Calculated properties

At the transition-state theory on rev-vdW-DF2//r2SCAN+rVV10 level, the reaction CH3S* + H2O → MeSH + OH* at a full inhibitor layer of methanethiol (bound by MeSH → CH3S* + ½ H2; 8.1 per nm²) on pristine W(110) (1.48 nm² supercell, gas pressure 10 Pa) (remark: r2SCAN+rVV10 missed its lab check on layers' densities and losses; a higher saddle may lie on the way; other bonds change too; the loss may only thin the layer) shows a log10 of the net rate per site in s⁻¹, ignoring competing reactions (150 °C) of -14.0, a log10 of the net rate per site in s⁻¹, ignoring competing reactions (250 °C) of -11.2, a log10 of the net rate per site in s⁻¹, ignoring competing reactions (350 °C) of -9.3 and a log10 of the net rate per site in s⁻¹, ignoring competing reactions (450 °C) of -8.0.
According to transition-state theory on r2SCAN+rVV10, the reaction O-[C5H10F3Si]* + MoO2Cl2 → O-MoOCl2(O[C5H10F3Si])* at a full inhibitor layer of (dimethylamino)dimethyl(3,3,3-trifluoropropyl)silane (bound by SiMe2(C2H4CF3)(NMe2) + H* → SiC5H10F3* + C2H7N; 2.1 per nm²), less one molecule per cell, on amorphous SiO2 with 4.1 OH per nm² (1.45 nm² cell, gas at 10 Pa) (remark: not checked against measurements; one patch of a glass that a learned potential made; the slab has a lower form; with estimated vibrations) has a log10 of the prefactor of the reaction from the adsorbed state in s⁻¹ (400 °C) of 13.2 and a log10 of the rate constant of the reaction from the adsorbed state in s⁻¹ (400 °C) of 0.4.
According to transition-state theory on rev-vdW-DF2//r2SCAN+rVV10, the reaction C4H10N* + H2 → BuNH2 + H* at a full inhibitor layer of butylamine (bound by BuNH2 → C4H10N* + ½ H2; 2.5 per nm²) on bare Ru(0001) (1.57 nm² cell, gas at 10 Pa) (remark: r2SCAN+rVV10 missed its lab check on layers' densities and losses) has a Arrhenius activation energy of desorption of the gaseous product (250 °C) of 1.24 eV and a log10 of the rate constant of desorption of the gaseous product in s⁻¹ (250 °C) of 6.3.
At the rev-vdW-DF2//r2SCAN+rVV10 level, trichloro(cyclopentadienyl)hafnium adsorbed on a full inhibitor layer of butanethiol (bound by BuSH + OH* → C4H9S* + H2O; 3.3 per nm²) on amorphous HfO2 with 6.7 OH/nm² (lateral cell area: 1.19 nm²) (remark: not checked against measurements; includes a rearrangement of the surface; one patch of a glass that a learned potential made) shows a molecular adsorption energy (negative if bound) of -1.14 eV.
According to rev-vdW-DF2//r2SCAN+rVV10, Co(CO)3(NO) adsorbed on a full inhibitor layer of butanethiol (bound by BuSH → C4H9S* + ½ H2; 5.6 per nm²), less one molecule per cell, on bare TiN(100) (1.78 nm² cell) (remark: not checked against measurements; its electronic state is in doubt; the reference layer relaxed to a lower form) has a molecular adsorption energy (negative if bound) of -0.31 eV.
At the transition-state theory on optB88-vdW//r2SCAN+rVV10 level, tricarbonyl(trimethylenemethane)ruthenium adsorbed on a full inhibitor layer of butyl(dimethylamino)dimethylsilane (bound by SiMe2(nBu)(NMe2) → SiC8H20N* + ½ H2; 1.3 per nm²), less one molecule per cell, on bare Cu(111) (1.48 nm² cell) (remark: not checked against measurements; with estimated vibrations) shows a Arrhenius activation energy of molecular desorption (250 °C) of 0.65 eV, a log10 of the rate constant of molecular desorption in s⁻¹ (150 °C) of 10.3, a log10 of the rate constant of molecular desorption in s⁻¹ (250 °C) of 11.8 and a log10 of the rate constant of molecular desorption in s⁻¹ (350 °C) of 12.8.